DFT results

Compound, Symmetry, Method, Enthalpy of formation [eV atom⁻¹]
ScZrTe₂, #164, r²SCAN+rVV10, -1.13
LiCu3O2, Pccm, hybrid DFT (HSE06), -0.86
NaB₂PO₆, #78, DFT (r2SCAN), -2.41
Nb₂GaSb₃, #115, DFT (r2SCAN), -0.32
CsNb₂HO₅, #109, PBE0, -2.32
CaPbTi2O6, Pm, r²SCAN+rVV10, -3.03
RbK3S3Cl2, Pmn21, r²SCAN+rVV10, -1.49
Sn₂O(SO₄), #12, DFT (r2SCAN), -1.41
BaZrTe3, Pnma, DFT (r2SCAN), -1.44
ScMgPd₃, #107, DFT (r2SCAN), -0.74
Ba₂Bi₂Sb, #44, r²SCAN+rVV10, -0.99
NaSr₂MnH₆, #225, r²SCAN+rVV10, -0.45
ZrSiPo, #129, rev-vdW-DF2, -0.65
KNaNb₂O₆, #146, r²SCAN+rVV10, -2.79
CuAlAsI, #160, hybrid DFT (HSE06), -0.41
Hf₂BeSi, #38, DFT (r2SCAN), -0.65